First-principles data

crystal  case  functional  remark  result
NH₂/NiAl(110) with mixed Al/Ni termination  -  rev-vdW-DF2  -  nearest surface Al distance from adsorbate N 2.02 angstrom; nitrogen–hydrogen bond length in the adsorbate 1.03 angstrom
N(CH₃)₂/RhAl(110) with mixed Al/Rh termination  -  rev-vdW-DF2  -  nearest surface Al distance from adsorbate N 1.95 angstrom; nearest surface Rh distance from adsorbate N 2.28 angstrom; maximum C-H bond length within the adsorbate 1.12 angstrom; carbon–nitrogen bond length in the adsorbate 1.47 angstrom
pyridine adsorbed on amorphous Al2O3 with 7.2 OH per nm²  coverage 0.90 per nm², intact  r²SCAN+rVV10  one small patch, and a learned potential made the glass; the surface is metastable, as it has a lower form  minimum N-Al distance between adsorbate N and surface Al 2.04 angstrom
tetrakis(dimethylamino)hafnium (TDMAH) on clean aluminum (111)  coverage 0.91 per nm², intact  rev-vdW-DF2  -  minimum N-Al distance between adsorbate N and surface Al 1.99 angstrom